formula & symmetry & system & theory & remark & average Fermi velocity [×10⁵ m/s] \\
\hline
Heusler Cu2HfAl & - & cell and coordinates from the r²SCAN meta-GGA & DFT-HSE06 & - & 9.40 \\
Sr2Pd & Pnma, No. 62 & structure optimized with r2SCAN, axes chosen so that c > a > b & r2SCAN + spin-orbit coupling & - & 4.04 \\
Y5S7 & C2/m, No. 12 & crystal structure from r²SCAN, cell edges b, c, a in order of increasing length & DFT-PBEsol & - & 5.82 \\
Cu & - & cell and coordinates from the r²SCAN meta-GGA & DFT-r2SCAN & - & 11.5 \\
Heusler LuPd2In & - & cell and coordinates from the r²SCAN meta-GGA & DFT-HSE06 & - & 9.36 \\
La2Al2I & P63/mmc, No. 194 & cell and coordinates from the r²SCAN meta-GGA & DFT-HSE06 & without dispersion, so weakly bound layers or chains may lie too far apart & 5.96 \\
CsHg2 & Imma, No. 74 & r2SCAN-relaxed structure, a < b < c & LAK & - & 4.58 \\
Li2AgSn2 & I41/amd & r2SCAN structure & r2SCAN + spin-orbit coupling & - & 8.83 \\
LiSr2Ge3 & Fddd, No. 70 & r2SCAN-relaxed structure, a < b < c & DFT-PBEsol & - & 2.11 \\
LaPdCd2 & Cmcm, No. 63 & r2SCAN-optimized geometry with lattice parameters a < c < b & DFT-HSE06 & - & 6.19 \\
MgCu2-type BaPt2 & - & cell and coordinates from the r²SCAN meta-GGA & DFT-PBEsol & - & 4.63 \\
ZrIr & Cmcm & r2SCAN structure, axes a < c < b & DFT-HSE06 & - & 7.22 \\